Calculated properties

Crystal	Space group	Case	Theory	Remark	Result
Pb4Hf3TiO12	Pm	Al substituting for Pb (site 2 of 3), 12.5% Al	DFT-PBEsol	doubtful: the moment doesn't fit the electron count, so bands are partly filled on this k-mesh	net spin magnetisation per cell 0.787 μB; maximum local spin moment 0.271 μB
orthorhombic Zn3S2Te	No. 44	V_Zn⁰ (next to 3 S and 1 Te), 30-atom cell	DFT-PBEsol	doubtful	net spin magnetisation per cell 0.289 μB; maximum local spin moment 0.044 μB
orthorhombic Ca2NbN3	No. 36	C_N (5-fold site), 5.56% C	DFT-r2SCAN	-	net spin magnetisation per cell 1 μB; maximum local spin moment 0.473 μB
triclinic BiTeO4	No. 1	Sb_Te (3-fold site), 1 in 8	DFT-PBEsol	doubtful	net spin magnetisation per cell 0.333 μB; maximum local spin moment 0.044 μB
SiO2	Pmma	N substituting for O (site 2 of 4), 1 in 24	r2SCAN+D4	-	net spin magnetisation per cell 1 μB; maximum local spin moment 0.604 μB
tetragonal BeH2	No. 122	V_H⁰, 48-atom cell	rev-vdW-DF2	-	net spin magnetisation per cell 0.999 μB; maximum local spin moment 0.186 μB
cubic HfAuAl	No. 216	Hf_Al⁰, 48-atom cell	WC	-	net spin magnetisation per cell 1 μB; maximum local spin moment 0.449 μB
CaOF	C2/m	N substituting for O, 1 in 8	r2SCAN+D4	-	net spin magnetisation per cell 1 μB; maximum local spin moment 0.393 μB
La2Te3MoO12	Pnma	Sb substituting for Te (6-fold site), 1 in 12	DFT-r2SCAN	-	net spin magnetisation per cell 1 μB
rhombohedral H3Fe2O3Cl	No. 166	Cu_Fe (4-fold site), 1 in 8	DFT-r2SCAN	-	net spin magnetisation per cell 29 μB; maximum local spin moment 3.684 μB
orthorhombic LaYO3	-	Pb_Y, 1 in 8	TM	-	net spin magnetisation per cell 0.925 μB; maximum local spin moment 0.251 μB
tetragonal ordered Sr0.75Ca0.25S	No. 123	P_S (next to 6 Sr), 1 in 16	DFT-r2SCAN	-	net spin magnetisation per cell 1 μB; maximum local spin moment 0.628 μB
hexagonal KCrO2	No. 194	V_Cr⁰, 32-atom cell	PBEsol+SOC	not the ground state	net spin magnetisation per cell 18 μB; maximum local spin moment 2.774 μB; maximum magnitude of the site-projected orbital moment 0.035 μB
rhombohedral Ac2GeI2	No. 166	As_Ge, 1 in 7	HLE16	doubtful: the moment doesn't fit the electron count, so bands are partly filled on this k-mesh	net spin magnetisation per cell 0.502 μB; maximum local spin moment 0.039 μB
orthorhombic Li2SO4	No. 63	N_O (2-fold site), 1 in 24	r2SCAN+rVV10	-	net spin magnetisation per cell 1 μB; maximum local spin moment 0.527 μB
Mg2FeTaO6	R3	Cl substituting for O (site 1 of 2), 16.7% Cl	DFT-PBEsol	not the ground state	net spin magnetisation per cell 4 μB; maximum local spin moment 3.302 μB